{"compound": "HfRbCl3", "space_group": "No. 194", "method": "r2SCAN meta-GGA", "magnetic moment [μB per atom]": 0.00}
{"compound": "InLuTe2", "space_group": "No. 166", "method": "r2SCAN+rVV10", "magnetic moment [μB per atom]": 0.00}